Computed values

| Compound | System | Method | Remark | Result |
|---|---|---|---|---|
| C_O-H complex near the amorphous Al2O3/bixbyite In2O3(001) interface | 6.2 Å into the bixbyite In2O3 from interface 1 | hybrid DFT (HSE06) | one site in one model | net spin moment, q = +2 1 Bohr magnetons; max. Hirshfeld spin per atom (C, q = +2) 0.38 Bohr magnetons |
| N vacancy with added F near the interface of SiO2 on the polar faces of Al0.25Ga0.75N | 1.3 Å into the Al0.25Ga0.75N from interface 1, the metal face, (0001), of Al0.25Ga0.75N against SiO2 | hybrid DFT (HSE06) | one site in one model; its depth differs with its charge | net spin moment, q = 0 0.00 Bohr magnetons; shortest bond length of the F atom, to Al, charge state 0 1.753 Å; IAO-based partial atomic charge on F at total charge 0 -0.48 e |
| Si dangling bond (backed by three O) with added OH near the interface of SiO2 on Si(001) (model 2) | 2.6 Å into the amorphous SiO2 from interface 1 | hybrid DFT (HSE06) | one site in one model; its depth differs with its charge | net spin moment, q = 0 0.00 Bohr magnetons |
| C interstitial near the 4H-SiC(11-20)/nitrided SiO2 interface | 0.1 Å into the amorphous SiO2 from interface 2, bonded to 1 H + 1 N + 1 Si at charge +2, bonded to 1 O + 2 Si at charge -2 | hybrid DFT (HSE06) | one site in one model; the defect moves or rebonds away from this site | net spin moment, q = 0 0.00 Bohr magnetons; shortest bond length of the C atom, to H, charge state 0 1.088 Å; IAO-based partial atomic charge on C at total charge 0 -0.59 e |
| interstitial O near the interface of amorphous SiO2 on amorphous InGaZnO4 | 5.7 Å into the amorphous InGaZnO4 from interface 1, bonded to 1 In + 1 O + 1 Zn at charge +2, bonded to 2 Ga + 1 In + 1 Zn at charge -2 | hybrid DFT (HSE06) | one site in one model; the defect moves or rebonds away from this site | net spin moment, q = 0 0.00 Bohr magnetons; shortest bond length of the O atom, to Zn, charge state 0 1.934 Å; IAO-based partial atomic charge on O at total charge 0 -1.12 e |
| O vacancy decorated with 2 F atoms in the interfacial region of orthorhombic HfO2(100) on amorphous SiO2 | 0.7 Å into the orthorhombic HfO2 from interface 1 | hybrid DFT (HSE06) | one site in one model | net spin moment, q = +1 1 Bohr magnetons; max. Hirshfeld spin per atom (O, q = +1) 0.88 Bohr magnetons |
| Ga vacancy with added H near the interface of amorphous HfO2 on amorphous InGaZnO4 | 1.0 Å into the amorphous InGaZnO4 from interface 1 | hybrid DFT (HSE06) | one site in one model | net spin moment, q = +3 1 Bohr magnetons; shortest bond length of the H atom, to O, charge state +3 0.962 Å; IAO-based partial atomic charge on H at total charge +3 0.38 e; max. Hirshfeld spin per atom (O, q = +3) 0.52 Bohr magnetons |
| Ga_Al substitutional defect near the Al2O3/In0.5Ga0.5As(001) interface (cation-terminated In0.5Ga0.5As face) | 6.0 Å into the amorphous Al2O3 from interface 2, the lower cation-terminated (001) face of In0.5Ga0.5As against Al2O3, at a site bonded to 5 O | hybrid DFT (HSE06) | one site in one model | net spin moment, q = 0 0.00 Bohr magnetons; shortest bond length of the Ga atom, to O, charge state 0 1.817 Å; IAO-based partial atomic charge on Ga at total charge 0 1.17 e |
| extra C atom at an interstitial site near the SiO2/Si3N4 interface | 1.3 Å into the amorphous SiO2 from interface 2, bonded to 1 N + 1 O + 1 Si at charge +2, bonded to 1 O + 2 Si at charge -2 | hybrid DFT (HSE06) | one site in one model | net spin moment, q = -2 0.00 Bohr magnetons; shortest bond length of the C atom, to O, charge state -2 1.442 Å; IAO-based partial atomic charge on C at total charge -2 -0.84 e |
| O vacancy near the amorphous SiO2/β-Ga2O3(010) interface | 4.3 Å into the amorphous SiO2 from interface 1, at a site bonded to 2 Si | hybrid DFT (HSE06) | one site in one model | net spin moment, q = 0 0.00 Bohr magnetons; minimum Si–Si distance across the vacancy (q = 0) 2.35 Å |
| H_i near the interfaces of the Hf0.5Zr0.5O2/SiO2/Si(001) stack | 0.7 Å into the amorphous SiO2 from interface 2, the first interface of SiO2 with Hf0.5Zr0.5O2, bonded to 1 O at charge +1, bonded to 1 Hf at charge -1 | hybrid DFT (HSE06) | one site in one model | net spin moment, q = +1 0.00 Bohr magnetons; shortest bond length of the H atom, to O, charge state +1 0.961 Å; IAO-based partial atomic charge on H at total charge +1 0.44 e |
| one He atom on free-standing graphene with a four-atom hole (one C and its three neighbours) | at the transition state for passing through | RPBE-D3(0) on r2SCAN+rVV10 geometries | the spin state depends on the k-mesh | total spin moment Ms 0.38 Bohr magnetons |
| O dangling bond (backed by two Al) with Cl in place of the O near the interface of amorphous Al2O3 on monolayer WSe2 | 1.3 Å into the amorphous Al2O3 from interface 1 | HSE06+D3(BJ) | one site in one model | net spin moment, q = 0 0.00 Bohr magnetons; shortest bond length of the Cl atom, to Al, charge state 0 2.258 Å; IAO-based partial atomic charge on Cl at total charge 0 -0.22 e |
| interstitial O near the interface of orthorhombic Hf0.5Zr0.5O2(100) on amorphous SiO2 | 3.0 Å into the orthorhombic Hf0.5Zr0.5O2 from interface 2, bonded to 1 Hf + 2 Zr at charge +1, bonded to 1 Hf + 2 Zr at charge -2 | hybrid DFT (HSE06) | one site in one model; the defect moves or rebonds away from this site; its depth differs with its charge | net spin moment, q = -2 0.00 Bohr magnetons; shortest bond length of the O atom, to Zr, charge state -2 1.990 Å; IAO-based partial atomic charge on O at total charge -2 -0.78 e |
| oxygen vacancy near the a-La2O3/a-HfO2 interface | 5.2 Å into the amorphous HfO2 from interface 2, at a site bonded to 3 Hf | hybrid DFT (HSE06) | one site in one model | net spin moment, q = +1 1 Bohr magnetons; minimum Hf–Hf distance across the vacancy (q = +1) 3.37 Å; max. Hirshfeld spin per atom (Hf, q = +1) 0.33 Bohr magnetons |
| interstitial B near the interface of HfO2/SiO2 on Si(001) (model 2) | 0.0 Å into the amorphous SiO2 from interface 3, the second interface of SiO2 with HfO2, bonded to 2 O at charge +3, bonded to 2 Hf + 1 O at charge -1 | hybrid DFT (HSE06) | one site in one model | net spin moment, q = 0 1 Bohr magnetons; shortest bond length of the B atom, to O, charge state 0 1.334 Å; IAO-based partial atomic charge on B at total charge 0 -0.14 e; max. Hirshfeld spin per atom (B, q = 0) 0.40 Bohr magnetons |
| interstitial O near the SiO2/Si0.5Ge0.5(001) interface, with the Si0.5Ge0.5 strained to Si | 0.1 Å into the Si0.5Ge0.5 from interface 1, bonded to 2 Si at charge 0, bonded to 2 Si at charge -2 | hybrid DFT (HSE06) | one site in one model; its rebonding leaves an atom further out short of a bond | net spin moment, q = -2 0.00 Bohr magnetons; shortest bond length of the O atom, to Si, charge state -2 1.651 Å; IAO-based partial atomic charge on O at total charge -2 -0.91 e |
| interstitial O near the interface of amorphous La2O3 on amorphous SiO2 | 4.8 Å into the amorphous SiO2 from interface 2, bonded to 1 O + 1 Si at charge 0, bonded to 2 Si at charge -2 | hybrid DFT (HSE06) | one site in one model; the defect moves or rebonds away from this site; its depth differs with its charge | net spin moment, q = -2 0.00 Bohr magnetons; shortest bond length of the O atom, to Si, charge state -2 1.607 Å; IAO-based partial atomic charge on O at total charge -2 -0.94 e |
| interstitial metal impurity, Ca, in hydrogenated amorphous Si with 10 at.% H | charge +1, mean over cells' lowest sites | DFT (r2SCAN) | a learned potential made the glass; charge or spin leaves the guest in some cells | total magnetization 1 Bohr magnetons |
| interstitial O near the interface of Al2O3 on Ga-terminated GaAs(001) | 8.1 Å into the GaAs from interface 2, the lower cation-terminated (001) face of GaAs against Al2O3, bonded to 1 As + 1 Ga at charge 0, bonded to 4 Ga at charge -2 | hybrid DFT (HSE06) | one site in one model | net spin moment, q = -1 1 Bohr magnetons; shortest bond length of the O atom, to Ga, charge state -1 1.939 Å; IAO-based partial atomic charge on O at total charge -1 -0.80 e; max. Hirshfeld spin per atom (As, q = -1) 0.31 Bohr magnetons |
| Hf on B's site in free-standing monolayer h-BN | - | hybrid DFT (HSE06) | such sites, shapes and spins missed their lab check | net magnetic moment from spin at q = +1 0.0 Bohr magnetons; shortest Hf–N interatomic distance at charge +1 1.93 Å; net Bader charge of Hf in the +1 charge state 2.30 e; net magnetic moment from spin at q = 0 1 Bohr magnetons; shortest Hf–N interatomic distance at charge 0 1.97 Å; net Bader charge of Hf in the 0 charge state 1.74 e |
| interstitial O near the interface of Al2O3 on Al0.25Ga0.75N(0001) | 5.4 Å into the Al0.25Ga0.75N from interface 2, the N face, (000-1), of Al0.25Ga0.75N against Al2O3, bonded to 2 Al + 2 Ga at charge +2, bonded to 2 Al + 1 N at charge 0 | hybrid DFT (HSE06) | one site in one model; the defect moves or rebonds away from this site | net spin moment, q = +2 2 Bohr magnetons; shortest bond length of the O atom, to Al, charge state +2 1.859 Å; IAO-based partial atomic charge on O at total charge +2 -0.78 e; max. Hirshfeld spin per atom (N, q = +2) 0.81 Bohr magnetons |
| oxygen vacancy near the a-HfO2/a-In2O3 interface | 5.4 Å into the amorphous HfO2 from interface 1, at a site bonded to 2 Hf | hybrid DFT (HSE06) | one site in one model | net spin moment, q = +2 0.00 Bohr magnetons; minimum Hf–Hf distance across the vacancy (q = +2) 4.59 Å |
| N dangling bond bonded to three Ga in the Si3N4/GaN(1-100) interfacial region | 0.8 Å into the GaN from interface 1 | hybrid DFT (HSE06) | one site in one model; the carrier is trapped on other atoms nearby | net spin moment, q = 0 1 Bohr magnetons; shortest bond length of the N atom, to Ga, charge state 0 1.832 Å; IAO-based partial atomic charge on N at total charge 0 -0.92 e; max. Hirshfeld spin per atom (N, q = 0) 0.46 Bohr magnetons |
| O vacancy with added NH near the interface of amorphous HfO2 on amorphous Al2O3 | 0.1 Å into the amorphous Al2O3 from interface 1 | hybrid DFT (HSE06) | one site in one model; its depth differs with its charge | net spin moment, q = +3 1 Bohr magnetons; max. Hirshfeld spin per atom (N, q = +3) 0.64 Bohr magnetons |
| a Ga vacancy with added 2 H near the interface of Al2O3 on GaN(0001) | 0.8 Å into the GaN from interface 1, the Ga face, (0001), of GaN against Al2O3 | hybrid DFT (HSE06) | one site in one model | net spin moment, q = +4 1 Bohr magnetons; max. Hirshfeld spin per atom (N, q = +4) 0.50 Bohr magnetons |
| H interstitial near the amorphous ZrO2/amorphous Al2O3 interface | 1.4 Å into the amorphous Al2O3 from interface 2, bonded to 1 O at charge +1, bonded to 1 Zr at charge -1 | hybrid DFT (HSE06) | one site in one model | net spin moment, q = -1 0.00 Bohr magnetons; shortest bond length of the H atom, to Zr, charge state -1 1.870 Å; IAO-based partial atomic charge on H at total charge -1 -0.26 e |
| a Ga dangling bond (backed by three N) with added OH near the interface of SiO2 on GaN(1-100) | 0.6 Å into the GaN from interface 1 | hybrid DFT (HSE06) | one site in one model; its depth differs with its charge | net spin moment, q = +1 1 Bohr magnetons; max. Hirshfeld spin per atom (O, q = +1) 0.61 Bohr magnetons |
| interstitial O atom close to the interface of amorphous HfO2 with single-layer WSe2 | 0.1 Å into the monolayer WSe2 from interface 1, bonded to 1 Hf + 1 Se at charge 0, bonded to 3 Hf at charge -2 | HSE06+D3(BJ) | one site in one model | net spin moment, q = 0 0.00 Bohr magnetons; shortest bond length of the O atom, to Se, charge state 0 1.701 Å; IAO-based partial atomic charge on O at total charge 0 -0.79 e |
| one Cl atom on free-standing monolayer 1H-MoS2 with one S vacancy in the upper face | at the transition state for passing through | RPBE-D3(0) on r2SCAN+rVV10 geometries | bonds of the sheet break open; new bonds form within the sheet; the guest pulls one of the sheet's atoms from its place | total spin moment Ms 1 Bohr magnetons |
| one N atom on free-standing monolayer h-BN with a single B vacancy whose 3 rim atoms are replaced by O | at the transition state for passing through | r2SCAN+rVV10 | the highest hop lies on one face, not in the crossing; the top is a crossing of two spin states, not a saddle; changing places with one of the sheet's atoms may be far easier | total spin moment Ms 1 Bohr magnetons; largest absolute site moment pointing against the main moment, in its PAW sphere 0.18 Bohr magnetons; magnitude of the largest atomic moment in its PAW sphere 0.91 Bohr magnetons |
| NH3 on S's site in free-standing monolayer 2H-WS2 | - | hybrid DFT (HSE06) | the same atoms are lower as another defect; such sites, shapes and spins missed their lab check | net magnetic moment from spin at q = +2 0.0 Bohr magnetons; net magnetic moment from spin at q = +1 1 Bohr magnetons; net magnetic moment from spin at q = 0 0.0 Bohr magnetons; net magnetic moment from spin at q = -1 1 Bohr magnetons |